rSCAN predicts that Nb2WTa2C5 (P3m1) has a density of states within about 0.2 eV of the Fermi level of 0.639 states/eV per atom. LDA+SOC gives ZnAuNi2 (Cmmm) (remark: doubtful: the average over energy may be far from the value at the Fermi level itself, and can even change the other way) a density of states within about 0.2 eV of the Fermi level of 0.634 states/eV per atom. PBEsol gives HfSrP2 (R-3m) a density of states within about 0.2 eV of the Fermi level of 0.156 states/eV per atom, a mean Fermi velocity of 5.923 10⁵ m/s, a shear modulus (Hill average) of 53.83 GPa, a Young's modulus (Hill average) of 132.9 GPa, an elastic constant C11 of 149.2 GPa and an elastic constant C12 of 39.74 GPa. HSE06 predicts that niobium trialuminide (NbAl3) (P6_3/mmc) has a density of states within about 0.2 eV of the Fermi level of 0.367 states/eV per atom. HSE06 predicts that RhSrSi6 (P4/mmm) (at the lattice parameters of SrRhAl6) (remark: doubtful: a control may not isolate what it is meant to, or may not be quite as described) has a density of states within about 0.2 eV of the Fermi level of 0.192 states/eV per atom. BLYP predicts that W2NbCN2 (Amm2) has a density of states within about 0.2 eV of the Fermi level of 0.344 states/eV per atom. r2SCAN gives YZrTe (P4/nmm) (on the lattice of ScZrTe) a density of states within about 0.2 eV of the Fermi level of 0.499 states/eV per atom, a Drude plasma energy (mean over directions) of 3.867 eV, a Drude plasma energy (in the basal plane) of 4.349 eV, a Drude plasma energy (along c) of 2.654 eV, a resistivity times mean free path, ρλ (mean over directions) of 17.18 10⁻¹⁶ Ω m² and a resistivity times mean free path, ρλ (in the basal plane) of 14.55 10⁻¹⁶ Ω m². PBEsol+SOC predicts that Au5Ti (Cmmm) (at p = 20 GPa) has a density of states within about 0.2 eV of the Fermi level of 0.723 states/eV per atom, a largest spin moment on one atom of 0.382 μB and a largest orbital moment on one atom, in size of 0.011 μB.